isotropic Eliashberg theory in r²SCAN predicts that Li2AlB2 (R-3m) has a superconducting T_c within the isotropic approximation to Eliashberg theory of 10.6 K.
r2SCAN predicts that TlZnMoO4(OH) (Pnma) has a magnetic moment per atom of 0.00 μ_B/atom.
r2SCAN gives LiCu2As2 (I4/mmm) a crystallographic density D_x of 5.72 g cm⁻³, a cohesive energy (E_coh) of 3.26 eV atom⁻¹ and a density of states at the Fermi level of 0.202 per eV per atom.
Boltzmann equation in PET-OMAD, on a structure that the potential relaxed and DFT didn't predicts that Rb2SrHgSb2 (Pmc2_1) (temperature: 300) has an average κ_L at 300 K (MLIP, BTE) of 0.44 W/(m K), a largest principal value of the lattice thermal conductivity tensor at 300 K (machine learning interatomic potential, phonon BTE) of 0.54 W/(m K), a MLIP-BTE phonon thermal conductivity at 300 K, minimised over all directions of 0.32 W/(m K), a κ_L anisotropy (max/min) at 300 K from the phonon BTE with an ML potential of 1.69, a Tr(κ_L)/3 of the isotope-pure crystal at 300 K from the phonon Boltzmann equation with an ML interatomic potential of 0.44 W/(m K) and a mean frequency-normalised phonon linewidth at 300 K from MLIP-based Boltzmann transport of 5.6 %.